We ran RPBE//r2SCAN+rVV10 on the reaction O-SiCl3* + H2O + pyridine → O-SiCl2(OH)* + pyridine·HCl (co-reactant's ligand exchange; following O-H* + SiCl4 → O-SiCl3* + HCl; the grafted Si is bonded to one O of the surface) on α-cristobalite SiO2(101) with a single-silanol density of 4.9 nm⁻² (A_cell = 1.63 nm²) (remark: not checked against measurements) and found that its co-adsorption energy of both molecules before reaction (negative if bound) is -0.66 eV, its reaction energy (from the separated reactants to the separated products) is -0.60 eV, its reaction energy (from the separated reactants to the separated products, at the best site found) is -0.70 eV, its reaction energy (from the separated reactants to the adsorbed products, before desorption) is -0.86 eV and its desorption energy of the gaseous product is 0.26 eV.